Simulation summary

crystal & system & functional & remark & core-level Hf 4f7/2 binding-energy shift (relative to the substrate's own line) [eV] \\
\hline
hydroxylated monoclinic HfO2(-111), with 2.3 terminal OH and 2.3 bridging OH per nm² & surface Hf atom (bonded to 6 O, and to N of the adsorbate; 1.8 Å below the adsorbate-free surface's top heavy atom; one of 2 alike) beside the adsorbed product of the step O-H* + Sn(NMe2)4 → O-Sn(NMe2)3* + HNMe2, coverage 0.76 per nm² & HSE06 ΔSCF on r²SCAN+rVV10 geometries & its lab check passed, but had no case like this; the product may have lower forms; less sure, as electrons probably drifted into a level that the hole pulls down; less sure for a transition metal in a compound & 0.11 \\